DFT results

1. wurtzite gallium nitride, manganese substituting for gallium next to zinc substituting for gallium (Mn(Ga)–Zn(Ga)), charge 0, spin 3/2, about Cs symmetry, nucleus: N with 1 Mn at 1.81 Å, 2 Ga at 1.97 Å and 1 Zn at 2.13 Å, 1.81 Å from the atom with the most spin: r2SCAN on HSE06 geometries ¹⁴N NQCC 1.15 MHz, spin density integrated over the atom's Voronoi cell -0.061 electrons
2. wurtzite aluminum nitride, boron substituting for aluminum next to calcium substituting for aluminum (B(Al)–Ca(Al)), charge 0, spin 1/2, about Cs symmetry, nucleus: N with 1 B at 1.44 Å, 2 Al at 1.89 Å and 1 Ca at 2.25 Å, 3.36 Å from the atom with the most spin: r2SCAN on HSE06 geometries ¹⁴N NQCC 1.02 MHz, spin density integrated over the atom's Voronoi cell 0.029 electrons
3. h-boron nitride, magnesium substituting for boron next to oxygen substituting for nitrogen (Mg(B)–O(N)), at the measured lattice, charge -1, spin 1/2, about Cs symmetry, nucleus: N with 3 B at 1.44 to 1.51 Å and 1 Mg at 2.29 Å, 1.51 Å from the atom with the most spin: HSE06 (remark: the sign means little, as η is near 1) ¹⁴N NQCC -0.56 MHz, asymmetry parameter η 0.97
4. m-hafnium oxide, niobium substituting for hafnium next to nitrogen at an interstitial site (Nb(Hf)–N(i)), charge +1, spin 1/2, about C1 symmetry, nucleus: N with 1 O at 1.33 Å, 1 Nb at 2.09 Å and 2 Hf at 2.21 to 2.46 Å, part of the defect and with the most spin: r2SCAN on HSE06 geometries (remark: this charge is never the stable one; the sign means little, as η is near 1) ¹⁴N NQCC -4.34 MHz